{"formula": "F–Si–Si(O)–H dimers at +1% strain", "xc": "Quantum ESPRESSO (PBE, equivalent core)", "right-atom Si 2p core level shift [eV]": 0.51}
{"formula": "BaCuSi", "sg": "#194", "xc": "DFT (r2SCAN)", "ρ [g/cm^3]": 5.04, "decomposition energy (negative if stable) [meV/atom]": 68, "cohesive energy per atom [eV per atom]": 3.84, "density of states at the Fermi energy [per eV per atom]": 0.67}
{"formula": "Si grown at 1200 °C and doped with B to 10^20.16 cm⁻³", "xc": "VASP (PBEsol with hybrid band edges)", "log10 of the free hole concentration p in cm⁻³": 20.16, "compensating charge density (log10 of the value in cm⁻³)": 14.23, "decimal logarithm of the solubility in atoms per cubic centimetre": 19.95, "dopant supersaturation [eV]": 0.123}
{"formula": "t-BaSnF4", "xc": "r2SCAN+rVV10", "energy per unit area required to peel a layer from the bulk [meV/Å^2]": 19.9}